Crystal	Space group	Functional	Result
Ba2CrSnO6	I4/mmm, tetragonal	r2SCAN+U	mean Ba Bader volume 20.5 Å^3; mean Cr Bader volume 7.0 Å^3; mean Sn Bader volume 9.6 Å^3; mean O Bader volume 12.2 Å^3
Mg6AlBi	Amm2	r²SCAN	mean Mg Bader volume 11.6 Å^3; mean Al Bader volume 43.6 Å^3; mean Bi Bader volume 48.7 Å^3
Ti3SeCl7	P3	r2SCAN+U+rVV10	mean Ti Bader volume 9.7 Å^3; mean Se Bader volume 31.2 Å^3; mean Cl Bader volume 28.5 Å^3
LaYH2Cl4	P-6m2, hexagonal	r2SCAN+rVV10	mean La Bader volume 18.8 Å^3; mean Y Bader volume 14.0 Å^3; mean H Bader volume 7.7 Å^3; mean Cl Bader volume 30.0 Å^3
Ca3Ni2PdPt6	R-3m	r²SCAN	mean Ca Bader volume 13.0 Å^3; mean Ni Bader volume 12.2 Å^3; mean Pd Bader volume 19.4 Å^3; mean Pt Bader volume 21.3 Å^3
UPd2Ge2	I4/mmm	r²SCAN	mean U Bader volume 21.9 Å^3; mean Pd Bader volume 18.2 Å^3; mean Ge Bader volume 17.1 Å^3
La2Zn6Si3	P-62m, hexagonal	r²SCAN	mean La Bader volume 22.0 Å^3; mean Zn Bader volume 16.0 Å^3; mean Si Bader volume 21.3 Å^3
C4H6N4O	P21/c, monoclinic	r2SCAN+rVV10	mean C Bader volume 8.9 Å^3; mean H Bader volume 2.6 Å^3; mean O Bader volume 14.8 Å^3; mean N Bader volume 17.8 Å^3